According to r²SCAN+SOC, Pt2PdCu3 (110) (P4/mmm) (film 7.7 angstroms in thickness) (remark: doubtful) has a density of states within about 0.2 eV of the Fermi energy of 0.931 states/eV per atom.

According to HSE06, a substitutional Cu impurity at the Pt site in La2PtAuZn4 (Amm2) (1/4 substitution) has a density of states within about 0.4 eV of the Fermi energy of 0.434 states/eV per atom.

According to r²SCAN+D3(BJ), V8Au2AlSiB4 (Imm2) has a theoretical band gap E_g of 0.00 eV.

According to HISS, ordered In0.5Ga0.5P0.5As0.5 (010) (Pmm2) (film 10.2 angstroms in thickness) has an EA of 4.06 eV.

At the r²SCAN+D3(BJ)-ATM+SOC level, neutral Ir on the Mo site (next to 4 Ir and 10 Mo) in Mo12Ir2PtAl (Pmm2) (32-atom supercell, elemental reference states) (remark: doubtful: it includes the strain energy of another functional's geometry) shows a defect formation energy of -0.27 eV.

According to r2SCAN, a substitutional Nb impurity at the Zr site (13-fold site) in Zr3Ge (I-4) (x_Nb = 4.17%) has a density of states within about 0.4 eV of the Fermi energy of 0.891 states/eV per atom.

According to MS0, Pd2Ag2Al (110) (I4/mmm) (film 6.1 angstroms in thickness) (remark: doubtful) has a density of states within about 0.2 eV of the Fermi energy of 0.280 states/eV per atom.

According to r²SCAN+SOC, MgPt2Al (110) (P4/mmm) (film 4.1 angstroms in thickness) (remark: doubtful: it includes the strain energy of another functional's geometry) has a γ_surf of 1.66 J m⁻².

According to r²SCAN+rVV10, Ti substituting for V in VTe2 (P-3m1) (1 in 9) has a substitutional energy of -1.36 eV.

At the r²SCAN+SOC level, LaZnRhGe2 (100) (I-4m2) (film 6.2 angstroms in thickness) shows a density of states within about 0.2 eV of the Fermi energy of 0.612 states/eV per atom.

According to HSE06, Ca2CdBi2 (Cmc2_1) has a theoretical maximum gap around the Fermi energy of 0.522 eV and a theoretical energy of the lowest unoccupied state relative to the highest occupied state of 0.522 eV.

At the r²SCAN+SOC level, ZrCu3 (0001) (P6_3/mmc) (film 8.4 angstroms in thickness) shows a work function of 4.28 eV.